HISS gives interstitial Zn near the interface of amorphous SiO2 on amorphous InGaZnO4 (model 2) (3.9 Å into the amorphous SiO2 from interface 2, bonded to 3 O at charge +2, unbonded at charge 0) (remark: one site in one model; one charge is only metastable; not converged with the cell's size; its depth differs with its charge; the same calculation in HSE06 missed its lab check) a (+2/+1) charge transition level above the VBM of amorphous InGaZnO4 of 4.85 eV and a (+2/0) charge transition level above the VBM of amorphous InGaZnO4 of 4.46 eV.
TASK predicts that carbon substituting for oxygen together with added hydrogen near the amorphous Al2O3/amorphous InGaZnO4 interface (z = 1.2 Å into amorphous InGaZnO4, with z = 0 at interface 1) (remark: one site in one model; the glass itself may hold the carrier; the passivant doesn't stay bonded at the defect; includes a wider rearrangement of the stack; its depth differs with its charge; the same calculation in HSE06 missed its lab check) has a (+5/+1) charge transition level above the VBM of amorphous InGaZnO4 of 2.31 eV and a (+1/-1) charge transition level above the VBM of amorphous InGaZnO4 of 2.35 eV.